| compound | symmetry | functional | remark | enthalpy of formation [eV per atom] |
|---|---|---|---|---|
| trigonal ZrSnPtS₆ (zirconium tin platinum sulfide) | P3m1, no. 156 | DFT (LDA) | doubtful: it includes the strain energy of another functional's geometry | -0.9 |
| tetragonal Ba₂SrInC (barium strontium indium carbide) | P4/mmm, no. 123 | MACE-MPA-0 (machine-learned potential) | - | 0.2 |
| BiIn2SbTe6 | Cm | r2SCAN+D3(BJ)+SOC | doubtful: it includes the strain energy of another functional's geometry | -0.3 |
| tetragonal BaHfN₂ (barium hafnium nitride) | P4/nmm, no. 129 | DFT-r2SCAN | - | -1.7 |
| tetragonal AgZn₂GaO₄ (silver zinc gallium oxide) | I4̄2m, no. 121 | DFT-r2SCAN | - | -1.5 |
| tetragonal Ge₅S₄Te | I4̄m2, no. 119 | DFT-HSE06 | doubtful: it relaxed to a cell whose proportions differ from the given one's by over 8% | 0.1 |
| tetragonal RuNi₅Sn₂ intermetallic | I4/mmm, no. 139 | MS0 | doubtful: it includes the strain energy of another functional's geometry | -0.1 |
| monoclinic InBiO₄ (indium bismuth oxide) | C2/c, no. 15 | DFT-HSE06 | - | -1.0 |